PET-OMAD-S (machine-learned potential) predicts that TaTiRh6 in Fm-3m has a G_Hill of 142.0 GPa, an aggregate Young's modulus Y (VRH) of 359.4 GPa, a frequency of the highest optical mode at Γ in the computed cell of 258.8 1/cm, an energy of mixing ΔE_mix (reference states: TiRh3 and TaRh3, both in space group Pm-3m) of -3.072 meV atom⁻¹, an isotropic Poisson ratio (VRH) of 0.265 and a vL (polycrystal) of 5.940 km/s.